| Formula | Symmetry | System | Theory | Remark | Result |
|---|---|---|---|---|---|
| TiTa2W2Cr | #12 | +1.2% uniaxial strain along [100] | DFT-PBEsol | - | longest distance from Ti to its first shell of neighbours 2.597 Å; mean transverse strain -0.371 % |
| TiVSi4 | #22 | at 6 GPa | DFT-PBE | - | longest distance from Ti to its first shell of neighbours 2.712 Å; change in volume -3.539 % |
| TiPtSi2 | #31 | - | DFT-PBE | - | longest distance from Ti to its first shell of neighbours 3.145 Å |
| Ba3ZrTi2O9 | #38 | +1% biaxial strain in the (001) plane | DFT-r2SCAN | - | longest distance from Ti to its first shell of neighbours 2.118 Å; strain normal to the (001) plane -0.483 % |
| HfTiN2 | C2/m | +2.4% biaxial strain in the (001) plane | DFT-r2SCAN | - | longest distance from Ti to its first shell of neighbours 2.288 Å; strain normal to the (001) plane -1.492 % |
| Hf2TiNb2N5 | #71 | +1.5% biaxial strain in the (010) plane | DFT-PBEsol | - | longest distance from Ti to its first shell of neighbours 2.187 Å; strain normal to the (010) plane -0.508 % |
| HfTi3Si2Ge2 | #6 | -2% uniaxial strain along [100] | DFT-PBEsol | - | longest distance from Ti to its first shell of neighbours 2.894 Å; mean transverse strain 0.521 % |
| HfTiI8 | #3 | -1% uniaxial strain along [100] | PBE+D3(BJ) | - | longest distance from Ti to its first shell of neighbours 2.952 Å; mean transverse strain 0.231 % |
| TiSnS4 | Imma | -1% uniaxial strain along [010] | DFT-PBE | - | longest distance from Ti to its first shell of neighbours 2.499 Å; mean transverse strain 0.253 % |
| Ba2TiSnO6 | #25 | - | DFT-r2SCAN | - | longest distance from Ti to its first shell of neighbours 2.039 Å |
| HfTi3O8 | #8 | +1% biaxial strain in the (100) plane | DFT-PBEsol | - | longest distance from Ti to its first shell of neighbours 2.258 Å; strain normal to the (100) plane -1.241 % |
| WTiO4 | #31 | -2% biaxial strain in the (001) plane | DFT-r2SCAN | - | longest distance from Ti to its first shell of neighbours 2.054 Å; strain normal to the (001) plane 2.386 % |
| SrPbTi2O6 | I4mm | - | DFT-PBEsol | doubtful | longest distance from Ti to its first shell of neighbours 2.170 Å |
| TiTa2NbC4 | #8 | +1.5% biaxial strain in the (010) plane | DFT-PBEsol | - | longest distance from Ti to its first shell of neighbours 2.225 Å; strain normal to the (010) plane -0.818 % |
| ZrTi3Si3Ge | #6 | +2.4% biaxial strain in the (001) plane | DFT-r2SCAN | - | longest distance from Ti to its first shell of neighbours 2.949 Å; strain normal to the (001) plane -1.991 % |
| TiSiO4 (titanium orthosilicate) | #5 | +1% biaxial strain in the (001) plane | DFT-PBE | - | longest distance from Ti to its first shell of neighbours 1.821 Å; strain normal to the (001) plane -1.053 % |
| Zr4TiN5 | C2/m | +1.5% biaxial strain in the (001) plane | DFT-PBE | - | longest distance from Ti to its first shell of neighbours 2.252 Å; strain normal to the (001) plane -0.919 % |
| ZrTiO4 (zirconium titanate) | #65 | -0.75% uniaxial strain along [001] | DFT-PBE | - | longest distance from Ti to its first shell of neighbours 2.004 Å; mean transverse strain 0.254 % |
| TiTaW2Co12 | Amm2 | -0.75% biaxial strain in the (001) plane | DFT-PBEsol | - | longest distance from Ti to its first shell of neighbours 2.539 Å; strain normal to the (001) plane 0.477 % |
| Nb2TiVO8 | #47 | +1.5% biaxial strain in the (001) plane | DFT-PBEsol | - | longest distance from Ti to its first shell of neighbours 2.016 Å; strain normal to the (001) plane -0.710 % |
| TiZr2O6 | #71 | at 10 GPa | DFT (LDA) | - | longest distance from Ti to its first shell of neighbours 2.089 Å; change in volume -3.350 % |
| Zr2TiSnS8 | #12 | +2.4% biaxial strain in the (100) plane | DFT-PBE | - | longest distance from Ti to its first shell of neighbours 2.472 Å; strain normal to the (100) plane -2.270 % |
| Ti5Nb | Pmmm | - | DFT-PBE | - | longest distance from Ti to its first shell of neighbours 3.070 Å |
| FeB-type titanium monosilicide | - | +0.8% uniaxial strain along [001] | DFT-PBEsol | - | longest distance from Ti to its first shell of neighbours 2.748 Å; mean transverse strain -0.171 % |
| Ti2VMoN2 | Imm2 | +1% uniaxial strain along [010] | DFT-r2SCAN | - | longest distance from Ti to its first shell of neighbours 2.148 Å; mean transverse strain -0.297 % |
| HfW2TiSi4 | #6 | +1% biaxial strain in the (001) plane | DFT-PBEsol | - | longest distance from Ti to its first shell of neighbours 2.710 Å; strain normal to the (001) plane -0.900 % |
| TiPtSi | #62 | - | DFT-PBEsol | - | longest distance from Ti to its first shell of neighbours 3.336 Å |
| ZrTi3Si4 | #6 | +1% biaxial strain in the (001) plane | DFT-r2SCAN | - | longest distance from Ti to its first shell of neighbours 2.843 Å; strain normal to the (001) plane -0.810 % |
| Ti3MoAl8 | Imm2 | +1.5% biaxial strain in the (001) plane | DFT-PBEsol | - | longest distance from Ti to its first shell of neighbours 3.016 Å; strain normal to the (001) plane -1.163 % |
| BaCaTi2O6 | #44 | -3% uniaxial strain along [100] | DFT-PBE | doubtful | longest distance from Ti to its first shell of neighbours 2.146 Å |
| Gd2TiN3 | #71 | - | DFT-PBEsol | - | longest distance from Ti to its first shell of neighbours 2.358 Å |
| Sr2HfTiO6 | #25 | -1.2% biaxial strain in the (001) plane | DFT-PBEsol | - | longest distance from Ti to its first shell of neighbours 2.274 Å; strain normal to the (001) plane 1.138 % |